At the PET-MAD-S 1.6 (machine-learned potential) level, In4AsN2P (No. 8) shows a heat of formation of -0.1 eV atom⁻¹.

At the r2SCAN-L level, InLiCs2Cl6 (No. 164) shows a heat of formation of -1.9 eV atom⁻¹.

At the LDA level, defect chalcopyrite Al2ZnSe4 shows a heat of formation of -0.8 eV atom⁻¹.

At the SCAN+rVV10 level, Mg3HgTe4 (P-43m) shows a heat of formation of -0.8 eV atom⁻¹.

According to PET-OMat-S (machine-learned potential), Ge3Si11 (No. 160) has a heat of formation of 0.0 eV atom⁻¹.

At the TM level, YSH (P-6m2) shows a heat of formation of -1.7 eV atom⁻¹.

At the HSE06 level, Pt3Ag2La (No. 65) shows a heat of formation of -0.6 eV atom⁻¹.

According to optB86b-vdW, Hf2ZrN2 (R-3m) has a heat of formation of -1.6 eV atom⁻¹.

At the HSE06 level, W4SiC2P (P-6m2) (remark: doubtful: it includes the strain energy of another functional's geometry) shows a heat of formation of 0.1 eV atom⁻¹.

Measurements on TiZnO3 (R-3) find a formation enthalpy of -309.1 kcal/mol (298 K). At the PBEsol level, TiZnO3 (No. 36) shows a heat of formation of -2.4 eV atom⁻¹.

At the r2SCAN level, CsRb5Au4I2 (C2) shows a heat of formation of -0.8 eV atom⁻¹.

At the r2SCAN+rVV10 level, GaTa2Ge (No. 160) (remark: doubtful: it includes the strain energy of another functional's geometry) shows a heat of formation of -0.1 eV atom⁻¹.

In experiments on ZnAg2GeS4 (phase not stated), the formation enthalpy is -449.2 kJ/mol (298 K). According to HSE06, kesterite-type ZnAg2GeS4 has a heat of formation of -0.5 eV atom⁻¹.

According to r2SCAN+D4+SOC, Bi3Ga3Cd3SeS2 (No. 8) (remark: doubtful: it includes the strain energy of another functional's geometry) has a heat of formation of -0.4 eV atom⁻¹.

At the r2SCAN+D3(BJ)-ATM level, Al3PdTaTi (No. 38) shows a heat of formation of -0.5 eV atom⁻¹.

At the rVV10 level, MgYIr4 (F-43m) shows a heat of formation of -0.5 eV atom⁻¹.

At the r2SCAN level, FeLiCl4 (No. 65) (remark: doubtful: it relaxed to a cell whose proportions differ from the given one's by over 8%) shows a heat of formation of -1.4 eV atom⁻¹.

At the SCAN+rVV10 level, MgIn2P2 (P63/mmc) shows a heat of formation of -0.4 eV atom⁻¹.

At the LDA level, MoTi2S5Se (No. 8) (remark: doubtful: it includes the strain energy of another functional's geometry) shows a heat of formation of -1.3 eV atom⁻¹.

According to rMS-RPBEl, ScInZr2B4 (Cmmm) has a heat of formation of 0.1 eV atom⁻¹.

At the BLYP level, ordered In0.25Ga0.75P (No. 38) (remark: doubtful: it includes the strain energy of another functional's geometry) shows a heat of formation of -0.4 eV atom⁻¹.

According to PBEsol, In4NAs2P (No. 160) has a heat of formation of 0.0 eV atom⁻¹.

At the MACE-MPA-0 (machine-learned potential) level, Au2RbPSe4 (No. 23) shows a heat of formation of -0.4 eV atom⁻¹.

According to PBEsol, MgNb2Ir3 (P4/mmm) has a heat of formation of -0.5 eV atom⁻¹.